First-principles data

bare W(110), one impact of a neutral 25 eV Ar atom, incident along the normal, on a line that passes 1.57 Å from W at the top and 1.69 Å from W at the top, slab at 0 K, depths below the host's highest atom, negative above it
functional: r2SCAN molecular dynamics
remark: one trajectory, not a mean
lattice kinetic energy of the slab at time 170.5 fs: 4.84 eV
lattice kinetic energy of the slab at time 380.5 fs: 7.00 eV

Si(100)-(2×1), with one Cl on each dimer atom, one impact of a neutral 35 eV Ar atom, incident along the normal, aimed at a point 0.1 Å from the highest atom, which is Cl, on a line that passes 0.10 Å from Cl 1.9 Å above the top and 0.67 Å from Si at the top, slab at 0 K, depths below the host's highest atom, negative above it
functional: r2SCAN molecular dynamics
remark: one trajectory, not a mean
lattice kinetic energy of the slab at time 1 fs: 0.00 eV
lattice kinetic energy of the slab at time 6 fs: 0.00 eV
lattice kinetic energy of the slab at time 11 fs: 0.01 eV
lattice kinetic energy of the slab at time 16.2 fs: 0.47 eV
lattice kinetic energy of the slab at time 21.4 fs: 6.91 eV
lattice kinetic energy of the slab at time 26 fs: 19.33 eV

clean Pt(111), one impact of a neutral 6.8 eV Xe atom, θi = 45° from the normal, impact parameters b1 = 1.08 Å and b2 = 1.87 Å (both top-layer Pt), Ts = 0 K, depth = 0 at the topmost host atom, negative above
functional: r2SCAN molecular dynamics
remark: one trajectory, not a mean
lattice kinetic energy of the slab at time 1.3 fs: 0.00 eV
lattice kinetic energy of the slab at time 24 fs: 0.00 eV
lattice kinetic energy of the slab at time 44.4 fs: 0.00 eV
lattice kinetic energy of the slab at time 64.8 fs: 0.00 eV
lattice kinetic energy of the slab at time 85.7 fs: 0.02 eV
lattice kinetic energy of the slab at time 108.3 fs: 0.21 eV